PaBi₃Tl₃S₈ (R3̄m) was studied in r2SCAN+rVV10, where its average Bader volume of Tl equals 30.8 Å^3, its average Bader volume of Bi equals 22.1 Å^3, its average Bader volume of Pa equals 20.2 Å^3 and its average Bader volume of S equals 29.7 Å^3.

EuYAl6(BO3)8 (C2) was studied in DFT (r2SCAN), where its conduction-band density-of-states effective mass equals 13 m₀, its CB effective density of states at 300 K equals 1.2e+21 cm^-3, its energy distance to the bottom of the conduction band of opposite spin equals 3.89 eV, its effective mass (holes) equals 29 m₀, its DOS effective mass m*_DOS (holes) equals 12 m₀ and its effective density of states for holes at T = 300 K equals 1.1e+21 cm^-3.

Zn₈Cu₃Pt₂ (C2/m) was studied in DFT (r2SCAN), where its unscreened intraband plasma energy equals 5.10 eV, its lowest principal unscreened plasma frequency equals 4.83 eV, its energy of the lowest-lying plasmon equals 13.02 eV, its localized surface plasmon resonance quality factor −ε1/ε2 at 633 nm equals 0.90, its solar absorptance of an opaque sample equals 30 % and its visible light transmission (VLT) through a 10 nm film equals 34 %.

Within DFT (r2SCAN), Np₃NaCs₄O₁₂ (Immm) is found to have a minimum neptunium–oxygen bond distance d_min of 1.86 Å, a minimum sodium–oxygen bond distance d_min of 2.54 Å and a minimum cesium–oxygen bond distance d_min of 3.13 Å.

Ga₅Zn₃Ba₄ (P6̄m2) was studied in DFT (r2SCAN), where its 5p-projected electron count per Ba site in the occupied bands equals 6.0, its mean energy of the filled barium 5p states measured from the Fermi level equals -13.75 eV, its 3d-projected electron count per Zn site in the occupied bands equals 10, its mean energy of the filled zinc 3d states measured from the Fermi level equals -7.18 eV, its 4s-projected electron count per Ga site in the occupied bands equals 1.5 and its mean energy of the filled gallium 4s states measured from the Fermi level equals -5.96 eV.

Within DFT (r2SCAN), SnPtPdBa (R3m) is found to have a volume-normalised absorption cross-section of a small spherical particle in water over 400–700 nm of 31 μm²/μm³ and a volume-normalised absorption cross-section of a small spherical particle in water over 700–1350 nm of 4.7 μm²/μm³.

Ga₄Pd₃La (P4/mmm) was studied in DFT (r2SCAN), where its minimum palladium–gallium bond distance d_min equals 2.53 Å and its minimum lanthanum–palladium bond distance d_min equals 3.33 Å.

In₂Ni₂Ca₃ (Pbcm) was studied in DFT (r2SCAN), where its electric field gradient Vzz at Ni equals -3.01 ×10²¹ V/m², its η of the EFG at Ni equals 0.58, its absolute value of eQV_zz/h at the nickel nucleus equals 11.8 MHz and its highest ν_NQR(Ni) equals 6.22 MHz.

Within DFT (r2SCAN), MgHf2Rh4Sn (R-3m) is found to have a magnitude of the Rh spin magnetic moment with spin-orbit coupling of 0.00 Bohr magnetons and a net spin magnetisation including spin-orbit coupling of 0.00 μB per formula unit.

Within r2SCAN+rVV10, Bi₅PtBa₂ (I4mm) is found to have a D(EF) with spin-orbit interaction of 0.46 per eV per atom.

Ag7AlF12 (P-1) was studied in DFT (r2SCAN), where its elastic stiffness constant C24 equals 4.8 GPa, its elastic stiffness constant C25 equals -10.6 GPa, its elastic stiffness constant C26 equals 19.2 GPa, its elastic stiffness constant C34 equals 0.1 GPa, its elastic stiffness constant C35 equals -10.8 GPa and its elastic stiffness constant C36 equals 5.4 GPa.

IrSr₃LiO₆ (C2/c) was studied in DFT (r2SCAN), where its bulk modulus divided by modulus of rigidity equals 1.97, its speed of longitudinal sound waves equals 5.34 km s⁻¹, its transverse speed of sound equals 2.94 km s⁻¹, its mean sound velocity vm equals 3.28 km s⁻¹, its characteristic Debye temperature Θ equals 409 K and its amorphous limit of the lattice thermal conductivity equals 1.1 W m-1 K-1.

Ga₂Pd₃Ca₃ (Cmcm) was studied in DFT (r2SCAN), where its DOS at EF equals 0.51 per eV per atom.

In₄CuNi (I4/mcm) was studied in DFT (r2SCAN), where its average Bader volume of Ni equals 14.7 Å^3, its average Bader volume of Cu equals 15.1 Å^3 and its average Bader volume of In equals 21.5 Å^3.

Within r2SCAN+rVV10, SnK₃Se₃ (P2₁/c) is found to have an occupied Se 4p band centre relative to the VBM of -1.42 eV.

Within DFT (r2SCAN), CuPd₄Ba₂Sb₃ (P4̄m2) is found to have an electric field gradient Vzz at Ba of 2.03 ×10²¹ V/m², a η of the EFG at Ba of 0.22, an absolute value of eQV_zz/h at the barium nucleus of 11.6 MHz, a highest ν_NQR(Ba) of 5.85 MHz, an electric field gradient Vzz at Cu of 3.34 ×10²¹ V/m² and a η of the EFG at Cu of 0.00.